First-principles data

[transition-state theory on r²SCAN+rVV10 (no better than guessing on published processes)] bare TiN(100) vs. a-SiO₂, σ(OH) = 4.1 nm⁻², initial uptake of RuO4 after the inhibitor benzotriazole (100 Pa; a layer with a one-molecule gap in each cell wherever it stays), precursor pressure at the surface 10 Pa (remark: this method missed its lab check on sticking probabilities; first steps on ideal surfaces, not a film's selectivity; one patch of a glass that a learned potential made; the limits are for a further step that takes 1 s or no time; the slab has a lower form; this approach missed its lab check on selectivity; uptake on SiO2 is rough; uptake on TiN(100) is rough): lower-bound log₁₀ uptake-rate ratio, TiN(100)/SiO₂, at 150 °C = 4.4, lower-bound log₁₀ uptake-rate ratio, TiN(100)/SiO₂, at 250 °C = 0.9, lower-bound log₁₀ uptake-rate ratio, TiN(100)/SiO₂, at 350 °C = 0.7, upper limit of log10 of the uptake rate on TiN(100) over that on SiO₂ at 150 °C = 16.5, upper limit of log10 of the uptake rate on TiN(100) over that on SiO₂ at 250 °C = 2.5, upper limit of log10 of the uptake rate on TiN(100) over that on SiO₂ at 350 °C = 4.2